Simulation summary

ZnAl₂B₆ (P6/mmm) by r2SCAN -> mass density 3.942 g/cm^3, average nearest-neighbor distance 1.941 Å, unit cell dimension a 5.220 Å, c-axis length 3.288 Å, average nearest-neighbor distance at the 12-coordinate Zn site 2.403 Å
AlPb₂TaO₆ (Fm-3m) by PBEsol -> formation energy per atom -2.3 eV per atom
ordered Cs₀.₅Rb₀.₅H (P4/mmm), -1.2% biaxial strain in the (110) plane by PBEsol+D3(BJ) -> strain energy per atom 0.839 meV per atom, mean biaxial stress (tension positive) -0.509 GPa
Ba3Tb2O5Cl2 (I4/mmm), +2.4% biaxial strain in the (110) plane, other dimensions held by SevenNet-l3i5 (machine-learned potential) -> strain energy per atom 9.829 meV per atom, mean biaxial stress (tension positive) 2.851 GPa
GeC (P6₃/mmc), -3.6% uniaxial strain along [0001], other dimensions held by evGW0@r2SCAN -> computed smallest direct gap 0.723 eV
FeCu₇ (I4/mmm), on the lattice of FePd7 by HSE06 -> net magnetic moment μ 0.4 Bohr magnetons per atom
Sc₂SbBi (R-3m) by PET-OMat-S (machine-learned potential) -> atomic volume 27 Å³/atom
ordered Hf₀.₅Zr₀.₅SiC₂ (P3m1) by HLE17 -> median of the energy distribution of optical transitions 4.291 eV